Compound; Case; Functional; Remark; avg. bond length (cation layer no. 1 from the surface, top/bottom avg.) [Å]; avg. bond length (cation layer no. 2 from the surface, top/bottom avg.) [Å]; avg. bond length (cation layer no. 3 from the surface, top/bottom avg.) [Å]
vacuum-separated HfO₂ (001) slab containing 6 cation planes and constructed from the nonpolar orthorhombic structure (space group Pbcn); orientation given for a 4.9 × 5.7 × 5.2 Å bulk cell, each surface carrying 2 adsorbed H₂O per 28 Å²; r²SCAN+rVV10; not checked against measurements; 2.081; 2.083; 2.081